crystal; symmetry; functional; remark; mixing energy relative to Ge₂COS and Si₂COS in the Cc structure [meV atom⁻¹]
SiGeCOS; Cc; LDA; doubtful: it includes the strain energy of another functional's geometry; 11.94